First-principles data

crystal  symmetry  system  method  remark  result
tetragonal Pd5TeY  P4/mmm, no. 123  neutral yttrium self-interstitial, 28-atom host supercell  HSE  -  density of states within about 0.4 eV of the Fermi level 0.253 states/eV per atom
cubic Cl6Cs2NaV  Fm-3m, no. 225  tellurium atom occupying a chlorine lattice site, 16.7% Te-doped  LDA  -  density of states within about 0.4 eV of the Fermi level 0.346 states/eV per atom; spin polarisation near the Fermi level 97.14 %; net spin moment of the cell 1 μB; largest spin moment on one atom 1.268 μB
Ta5NbRh2  P-4m2  -  HSE  -  density of states within about 0.4 eV of the Fermi level 0.453 states/eV per atom
hexagonal BPt2  P63/mmc, no. 194  -  LDA  -  density of states within about 0.4 eV of the Fermi level 0.498 states/eV per atom
monoclinic C6TaV5  C2/m, no. 12  -  GGA-PBEsol  -  density of states within about 0.4 eV of the Fermi level 0.536 states/eV per atom
monoclinic C4Ge2Si5Sn  Pm, no. 6  -  LDA  -  density of states within about 0.4 eV of the Fermi level 0.160 states/eV per atom
Zr2Ta4C5Si  Pm  -  r2SCAN+SOC  -  density of states within about 0.4 eV of the Fermi level 0.292 states/eV per atom
monoclinic Al3Au7La2  P2/m, no. 10  silicon atom occupying an aluminum lattice site (next to 2 Al and 6 Au), substituted fraction x = 1/6  HSE  -  density of states within about 0.4 eV of the Fermi level 0.352 states/eV per atom
YScAgCu  P4mm  neutral Y-on-Sc antisite, 32-atom cell  LDA  -  density of states within about 0.4 eV of the Fermi level 0.844 states/eV per atom
BaIrO3  C2/c  Gd substituting for Ba (10-fold site), 1 in 6  GGA-PBEsol  -  density of states within about 0.4 eV of the Fermi level 0.571 states/eV per atom; spin polarisation near the Fermi level -0.59 %; net spin moment of the cell 7.106 μB; largest spin moment on one atom 6.857 μB
rhombohedral ordered In0.75Al0.25As  R-3m, no. 166  tin atom occupying an indium lattice site (site 2 of 2), substituted fraction x = 1/12  HSE  -  density of states within about 0.4 eV of the Fermi level 0.380 states/eV per atom
hcp Ag  -  substitutional copper impurity, substituted fraction x = 1/36  GGA-PBEsol  -  density of states within about 0.4 eV of the Fermi level 0.292 states/eV per atom
tetragonal Cu4Ni2Sc  I4/mmm, no. 139  lutetium atom occupying a scandium lattice site, substituted fraction x = 1/4  r2SCAN+SOC  -  density of states within about 0.4 eV of the Fermi level 0.630 states/eV per atom
monoclinic MgMn2Pd5  C2/m, no. 12  silver atom occupying a palladium lattice site (next to 2 Mg, 4 Mn and 6 Pd), substituted fraction x = 1/20  GGA-PBEsol  doubtful: it relaxed to a cell whose proportions differ from the given one's by over 8%  density of states within about 0.4 eV of the Fermi level 0.466 states/eV per atom; net spin moment of the cell 0.100 μB; largest spin moment on one atom 3.723 μB
Mg3VRh4  R-3m  Fe substituting for Rh (next to 7 Mg, 6 Rh and 1 V), 1 in 16  GGA-PBEsol  -  density of states within about 0.4 eV of the Fermi level 0.498 states/eV per atom
Ir6Zn5Ge  Cmmm  -  LDA  -  density of states within about 0.4 eV of the Fermi level 0.509 states/eV per atom